{"formula": "LaNi2Pt3", "sg": "P6/mmm", "xc": "r2SCAN meta-GGA", "heat of formation [eV atom⁻¹]": -0.71}
{"formula": "PrFe2B6", "sg": "Immm", "xc": "DFT (PBE)", "D_calc [g cm⁻³]": 6.36, "energy relative to competing phases [meV atom⁻¹]": 13, "DOS at EF [per eV per atom]": 0.36}
{"formula": "Cs2BeMn2Te4", "sg": "P4_2/mcm", "xc": "r2SCAN+rVV10", "cell volume per atom [Å3/atom]": 33.8}
{"formula": "Ba2EuMg3Ag3", "sg": "Amm2", "xc": "DFT (PBE)", "cell volume per atom [Å3/atom]": 29.9}